Calculated properties

ZnMgO2(110) (P4/mmm), 8.6-Å-thick slab
functional: PBE
ionization energy: 4.60 eV

Cd2SSe(11-20) (R3m), 8.4-Å-thick slab
functional: PBE+D3(BJ)
ionization energy: 5.86 eV

AlBN2 (P3m1), (11-20) surface, 5.7 Å film
functional: PBEsol
ionization energy: 5.15 eV

HfZr2Se6 (R-3), sheet, 4 layers
functional: PBE+D3(BJ)
ionization energy: 5.46 eV

GeBi2Te4 (R-3m), sheet, 1 layer
functional: HSEsol
ionization energy: 5.59 eV

Cd2Ba3Sb4(010) (C2/m), 4.9-Å-thick slab
functional: LDA
ionization energy: 3.49 eV

zincblende magnesium telluride(110), 9.2-Å-thick slab
functional: PBE
ionization energy: 5.86 eV

AlGaO3(11-20) (R3m), 6.2-Å-thick slab
functional: TPSS
ionization energy: 6.80 eV

InAl3AsSb3(11-20) (R3m), 8.7-Å-thick slab
functional: PBEsol+D3(BJ)
ionization energy: 4.69 eV

BiSb3Se3Te3 (Cm), sheet, 2 layers
functional: LDA
remark: doubtful
ionization energy: 4.77 eV

Zn5S2Se2Te(100) (Imm2), 4.0-Å-thick slab
functional: r2SCAN+D3(BJ)
ionization energy: 5.37 eV

Al2InYN4(11-20) (R3m), 4.7-Å-thick slab
functional: PBEsol
ionization energy: 4.36 eV